Calculations on gaseous CrBr3 (name: chromium tribromide) with ωB97M-V//ωB97X-D3(BJ) (remark: spin-contaminated) yield a Br 4p share of the orbital emptied by vertical ionization of 60 %, a Cr 3d share of the orbital emptied by vertical ionization of 38 % and a root-mean-square radius of the orbital emptied by vertical ionization of 1.8 Å.

Calculations on substitutional magnesium on the silicon site (Mg_Si) in 4H-SiC in P6_3mc, hexagonal (4H polytype, charge +1, spin 3/2, on the quasi-cubic site of Si, about C3v symmetry, nucleus: Si with 4 C at 1.88 to 1.89 Å, 2.93 Å from the atom with the most spin) with r2SCAN on HSE06 geometries (remark: the isotropic part lacks core polarization) yield an isotropic ²⁹Si hyperfine coupling a of -1.74 MHz and an axial ²⁹Si hyperfine coupling b (A∥ = a + 2b) of -0.18 MHz.